crystal & symmetry & method & result \\
\hline
AlOF & Pnma & DFT-r2SCAN & gap slope with pressure 66.3 meV/GPa; calculated gap slope with log volume -6.84 eV; calculated least direct gap slope with log volume -7.02 eV; hydrostatic bulk modulus 103 GPa \\
Mg2CrWO6 & P1 & r²SCAN+U & gap slope with pressure 1.8 meV/GPa; calculated gap slope with log volume -0.35 eV; calculated least direct gap slope with log volume -0.37 eV; log moment slope with log volume 0.23; hydrostatic bulk modulus 195 GPa \\
SrPt4As6 & C2/c & DFT-r2SCAN & gap slope with pressure 5.6 meV/GPa; calculated gap slope with log volume -0.72 eV; calculated least direct gap slope with log volume -1.47 eV; hydrostatic bulk modulus 127 GPa \\
YTiO3F & C2/m & DFT-r2SCAN & gap slope with pressure 16.8 meV/GPa; calculated gap slope with log volume -1.37 eV; calculated least direct gap slope with log volume -1.29 eV; hydrostatic bulk modulus 81.7 GPa \\
Cu3CdTi4O12 & Im-3 & DFT-r2SCAN & gap slope with pressure -0.8 meV/GPa; calculated gap slope with log volume 0.19 eV; calculated least direct gap slope with log volume 0.29 eV; log moment slope with log volume 0.23; hydrostatic bulk modulus 232 GPa \\
Ba4Y2Fe2O11 & Pmc21 & r²SCAN+U & gap slope with pressure -24.4 meV/GPa; calculated gap slope with log volume 2.44 eV; calculated least direct gap slope with log volume -1.61 eV; log moment slope with log volume 0.16; hydrostatic bulk modulus 99.9 GPa \\
Sr5Sn2As6 & Pbam & r²SCAN+rVV10 & gap slope with pressure 29.1 meV/GPa; calculated gap slope with log volume -1.31 eV; calculated least direct gap slope with log volume -1.35 eV; hydrostatic bulk modulus 45.0 GPa \\
AgNiAlF6 & P-31c & r²SCAN+U & gap slope with pressure -37.7 meV/GPa; calculated gap slope with log volume 2.10 eV; calculated least direct gap slope with log volume 2.10 eV; log moment slope with log volume 0.00; hydrostatic bulk modulus 55.6 GPa \\
C14H12N2O6Zn & C2/c & r²SCAN+rVV10 & gap slope with pressure -16.7 meV/GPa; calculated gap slope with log volume 0.47 eV; calculated least direct gap slope with log volume 0.50 eV; hydrostatic bulk modulus 28.4 GPa \\
Mg2TeS4 & Fdd2 & DFT-r2SCAN & gap slope with pressure 24.9 meV/GPa; calculated gap slope with log volume -1.08 eV; hydrostatic bulk modulus 43.5 GPa \\
SnGe2F8 & C2/m & r²SCAN+rVV10 & gap slope with pressure -61.4 meV/GPa; calculated gap slope with log volume 1.49 eV; calculated least direct gap slope with log volume 1.49 eV; hydrostatic bulk modulus 24.2 GPa \\
Li6O(PO4)Br & F-43m & DFT-r2SCAN & gap slope with pressure 98.4 meV/GPa; calculated gap slope with log volume -6.35 eV; calculated least direct gap slope with log volume -6.35 eV; hydrostatic bulk modulus 64.5 GPa \\